Calculated properties

Task: estimate the HSE result for C-on-Si substitution near the SiO2/4H-SiC interface in polar-face model 3 (1.6 Å into the 4H-SiC from interface 2, the C face, (000-1), of 4H-SiC against SiO2, at a site bonded to 4 C) (remark: one site in one model; one charge is only metastable; this method missed its lab check; includes rebonding).
Answer: vertical level above valence band of 4H-SiC (charge -1 to 0) 1.07 eV, relaxation energy after the vertical transition (charge -1 to 0) 2.76 eV and mass-weighted displacement ΔQ between the charge states (0/-1) 5.3 amu^½ Å